Computed values

According to PBE, orthorhombic ZnSiN2 (Pna21, orthorhombic) (uniaxial strain ε = +1.5% along [010]) has a theoretical energy band gap of 3.11 eV.

At the PBE level, HfZrGe2O8 (I-4, tetragonal) shows an εs of 18.6.

At the PBEsol level, Y3AlO6 (R3, rhombohedral) (uniaxial strain ε = -1.2% along [11-20]) shows a cell volume per atom of 12.4 Å³ per atom.

At the PET-MAD-S 1.6 (machine-learned potential) level, Cs2NaCl3 (P-3m1) shows a cell volume per atom of 34.4 Å³ per atom.

At the PBE level, Ag2Na2Cl3Br (Pmm2, orthorhombic) ((001) plane strained biaxially by +0.8%) shows a cell volume per atom of 23.7 Å³ per atom.

According to r2SCAN, SiSn (F-43m) has a cell volume per atom of 27.2 Å³ per atom.

At the GW (G₀W₀@LDA) level, In2AlP2As (P3m1, trigonal) shows a theoretical smallest direct gap of 0.880 eV.

At the rev-vdW-DF2 level, ordered MoSe0.5S1.5 (P3m1, trigonal) ((0001) plane strained biaxially by +1.6%) shows a directional harmonic mean hole mass ⟨1/mh*⟩⁻¹ of 0.775 m_0, a strain energy of 6.999 meV atom⁻¹ and an average in-plane stress (tensile positive) of 3.893 GPa.

According to PBE, MnPt6Ni5 (P4/mmm, tetragonal) ((001) plane strained biaxially by -1%) has a strain along the (001) plane normal of 1.298 %.

At the LDA level, FeCo9 (Amm2, orthorhombic) shows an average DOS within approximately ±0.2 eV of the Fermi level of 1.045 states/eV per atom, a spin polarization near EF of -51.27 % and a max. atomic spin moment ms of 2.313 μ_B.

According to GW (G₀W₀@PBE), CaCd2As2 (P-3m1, trigonal) has a theoretical energy band gap of 0.61 eV.

At the PET-OMAD-S (machine-learned potential) level, WTi3Si4 (Pmm2) shows a cell volume per atom of 14.5 Å³ per atom.

According to PBE, a two-dimensional structure of TiSnS2Se2 (constrained to the HfSnS2Se2 lattice) has an electron work function of 6.10 eV.

According to PBE, Mg6ZnO7 (R-3m) (+0.5% biaxial strain in the (11-20) plane) has a c of 51.89 Å, a mass density of 3.935 g/cc, an average nearest-neighbour interatomic distance of 2.128 Å, a minimum first-shell distance around O of 2.114 Å, a longest O–X distance (X = first-shell neighbor) of 2.175 Å and a strain along the (11-20) plane normal of -0.230 %.

According to PET-OMat-S (machine-learned potential), WReS2Te2 (P-6m2, hexagonal) (remark: doubtful: it includes the strain energy of another functional's geometry) has a heat of formation of -0.23 eV per atom.

At the r2SCAN level, Hf2ZrGeO8 (P2/m, monoclinic) ((001) plane strained biaxially by -1%) shows a unit-cell edge length a of 4.672 Å, a lattice constant b of 3.126 Å, a c of 9.590 Å, a mass density of 7.694 g/cc, an average nearest-neighbour interatomic distance of 1.993 Å and a minimum first-shell distance around Zr of 2.073 Å.